bare Ru(0001), band of the rock of CH3 bonded to three Ru (6 modes per cell) at the reacting site after the step AlMe2* → AlMe* + Me* (earlier: AlMe3 monomer dissociates at its bond to Me), 1.0 nm² cell | r²SCAN+rVV10 (remark: not checked against measurements; one Me had left the Al atom beforehand, which the equation doesn't show; the product may have lower forms) | IR intensity per cell with the field normal to the surface: 0.0 km/mol
MgO, Hf at the Mg position, charge +1, 1 unpaired electron, no free-carrier scattering, 1e20 defects/cm³ | HSE06 (partly with r²SCAN force constants) + T-matrix and Boltzmann transport (remark: the same calculation in r2SCAN missed its lab check on dopants that give free carriers; the defect's scattering is probably a little low; leaves out scattering by the defect's spin or reorientation) | LTC at 300 K with a 20 nm boundary MFP: 15.6 W m-1 K-1 | LTC at 300 K with a 100 nm boundary MFP: 22.4 W m-1 K-1 | LTC at 300 K with a 1000 nm boundary MFP: 28.0 W m-1 K-1
homogeneous gas reaction in which Ti(CH3)Cl3 and SiCl4 swap ligands to yield TiCl4 and SiCl3CH3 | CCSD(T)//ωB97X-D3(BJ) (remark: not checked against measurements) | reaction enthalpy ΔH_r (298 K): -87.3 kJ/mol
bare Si(001) slab with the (2×1) reconstruction, band of the umbrella of SiH3 bonded to C (mixed with the antisymmetric deformation of SiH3 bonded to C; one mode per cell) at the reacting site after the step SiH4(g) → SiH3* + H* (at the two atoms of one dimer (bare Si and bare C)), 2.4 nm² cell | DFT-PBEsol (remark: not checked against measurements; another conformer than in r2SCAN+rVV10; the product may have lower forms) | IR intensity per cell with the field normal to the surface: 48 km/mol
rock-salt CaO with 4 Sr for Ca in 16 formula units, one quasi-random cell, stress-free, space group Fmm2, pseudocubic axes a ≤ b ≤ c | DFT-PBEsol (remark: not checked against measurements) | lattice parameter a: 4.859 Å | b: 4.859 Å | c: 4.868 Å | unit-cell volume per formula unit (V/Z): 28.73 Å3 | maximum deviation of the cell angles from 90°: 0.1 degrees
cation-codoped polar orthorhombic HfO2 containing Sc (6.25% of cation sites) and Mo (3.12% of cation sites), stress-free, one quasi-random Hf29Sc2MoO64 cell, uniform polarization reversal with oxygen crossing the cation planes, through Pbcm | DFT-PBEsol (remark: the same calculation in r2SCAN+rVV10 missed its lab check; real films switch at far lower fields) | intrinsic coercive field from the maximum slope of the switching path, forward: 18.1 MV/cm | backward-switching intrinsic E_c, from the steepest gradient of the energy–polarization path: 18.0 MV/cm
corundum (Al2O3), defect pair of Y at the Al position and Zr at the Al position, charge 0, spin 1/2, about C3 symmetry, nucleus: O with 2 Al at 1.83 to 1.84 Å, 1 Zr at 2.16 Å and 1 Y at 2.28 Å, 2.16 Å from the atom with the most spin, mean of 3 alike | DFT-HSE06 | smallest-magnitude principal value of the ¹⁷O hyperfine tensor: -0.20 MHz | ¹⁷O principal hyperfine coupling constant (middle by magnitude): -0.58 MHz | largest-magnitude principal value of the ¹⁷O hyperfine tensor: -11.9 MHz | A_iso^core(¹⁷O): 1.99 MHz
ordered Ga0.75Al0.25P [#215], Be at the Ga position, an ordered alloy | DFT-r2SCAN | nearest-neighbour Be–P distance, charge state -1: 2.21 Å | displacement of Be from the lattice site in charge state -1: 0.01 Å
Si-substituted InSb (F-43m, 1.56% Si occupancy on the In site, 2.3×10²⁰ cm⁻³), periodic array of neutral dopants, at the undoped r2SCAN+rVV10 lattice, no spin-orbit coupling | TASK on r²SCAN geometries (remark: the same calculation in HSE06 missed its lab check) | theoretical change in E_g with doping (host-like valence edge to host-like conduction edge): -0.071 eV
amorphous Hf0.5Zr0.5O2 on amorphous SiO2, Hf atom (bonded to 6 O at 1.98 to 2.17 Å; 4.1 Å from the defect's centre; 3.3 Å into the amorphous Hf0.5Zr0.5O2 from the interface) at interstitial H (charge +2; spin moment 1 μB; 5.0 Å into the amorphous Hf0.5Zr0.5O2 from the interface) in a stack | DFT-HSE06 (remark: one small model of the interface) | ground-state Hf partial charge from intrinsic atomic orbitals: 1.51 e
CH3CHCHC/MoSi2(10-11) (hexagonal phase, Si termination) | optB88-vdW//rev-vdW-DF2 (remark: the same calculation in rev-vdW-DF2 missed its lab check) | formation energy relative to CH4(g) and H2(g): 3.66 eV
aqueous conversion of [Ti(C2H3O2)(H2O)5]²⁺ (pentagonal bipyramidal, doublet, ligand bound by 2 carboxyl O) to [Ti(C2H3O2)(H2O)5]²⁺ (octahedral, doublet, ligand bound by 1 carboxyl O), ligand, in any protonation state: acetate | ωB97M-V/SMD//B3LYP-D4 with no outer waters (remark: not checked against measurements) | standard Gibbs free energy change at 25 °C: 0.8 kJ/mol
monoclinic HfO2 [P21/c], Nb on Hf's site next to interstitial H, net spin 0 μB at charge 0 and 1 μB at charge -1 | DFT-HSE06 (remark: such values missed their lab check) | Franck–Condon shift d_FC in charge state 0, from the geometry of charge state -1: 0.92 eV | S_HR in charge state 0, from the geometry of charge state -1: 18 | effective mode energy in charge state 0, one-dimensional 0/-1 configuration coordinate: 43 meV | Franck–Condon shift d_FC in charge state -1, from the geometry of charge state 0: 0.91 eV | S_HR in charge state -1, from the geometry of charge state 0: 19 | effective mode energy in charge state -1, one-dimensional 0/-1 configuration coordinate: 42 meV
Cl on O's site in amorphous Ga-Zn oxide (Ga:Zn = 5:1), mean over sites | DD-PBE0 (remark: a learned potential made the glass; not checked against measurements) | V_O filling energy per ½Cl2 (charge 0 vacant, +1 occupied, ε_F at the CBM, negative if energy is released): 0.07 eV
gaseous IrO2H2, name: dihydridodioxoiridium | binary-encounter-Bethe (BEB) theory on Hartree-Fock orbitals with an ωB97M-V threshold (remark: not checked against measurements; its ionization threshold is unsure) | total electron-impact ionization cross section at 10 eV: 0.00745 Å² | total electron-impact ionization cross section at 12 eV: 0.156 Å²
lanthanum-doped tetragonal HfO2 (space group P42/nmc) with La on 6.25% of its cation sites and compensating vacancies on 1.56% of its O sites, clamped to the polar phase's (111) plane at +2% biaxial strain, in its own lowest orientation, one quasi-random Hf30La2O63 cell | r²SCAN+rVV10 (remark: this method missed its lab check; the tetragonal cell is distorted, and is tetragonal only on average) | ΔE vs. polar Pca21 film: 14.2 meV per formula unit